Simulation summary

Calculations on the reaction Mo((CH3)3CN)2(HN(CH3)2)N* → Mo((CH3)3CN)2N* + HN(CH3)2* on Mo/N-terminated β-Mo2N(001) with optB88-vdW//rev-vdW-DF2 (remark: the same calculation in rev-vdW-DF2 missed its lab check; the program warned about an electronic state) yield a forward activation barrier from the adsorbed reactant of 0.21 eV.
With G0W0@r²SCAN + r²SCAN+rVV10 relaxation energies, we obtain for O$_{\mathrm{As}}$ in cubic In$_3$AlAs$_4$ (P$\bar{4}$3m) (alloy with ordered site occupancies) (remark: spin-orbit coupling matters here, and is left out; not converged with the cell's size; not checked against measurements) a (-/+) charge transition level above the VBM of 0.82 eV.
Calculations on an N atom (in C6H16HfN2; bonded to 2 C and Hf) of the adsorbed product of the step O-H* + O-Hf(NEtMe)3* → (O)2Hf(NEtMe)2* + HNEtMe (earlier: Hf(NEtMe)4 binds at O-H and loses NEtMe as HNEtMe) on HfO$_2$($\bar{1}$11) (monoclinic, hydroxylated, 2.3 terminal OH nm⁻² + 2.3 bridging OH nm⁻²) (surface concentration Γ = 0.76 nm⁻²) with r²SCAN on r²SCAN+rVV10 geometries (remark: the product may have lower forms) yield a Bader charge on N in the ground state of -1.31 e, a q$_{Bader}$(N) with the core hole (hole charge included) of -1.20 e and a Bader electrons gained by the adsorbate upon core-hole creation (overestimates the charge transfer) of 0.22.
With r²SCAN+rVV10, we obtain for a shorted capacitor of tetragonal (P4mm) BaTiO3 (001) between Rh-ended RhAl(001) electrodes (16 cation planes thick, ending in TiO2 below and BaO above, CsCl-type RhAl strained to fit the film, abrupt single-domain model, polarized toward the top interface, at the interface that the polarization points toward) (remark: not checked against measurements; the electrode is strained by up to 5.7%) a distance between the film's outermost cation plane and the first electrode plane of 3.02 Å, a rumpling of the electrode's first atomic plane of 0.06 Å, an areal charge density σ of the nearer electrode half from Bader analysis of -1.95 e/nm², a ⟨q$_{Bader}$⟩ of the film's outermost O atoms of -1.23 e and a max. height of film O above the film's terminating cation layer of -0.14 Å.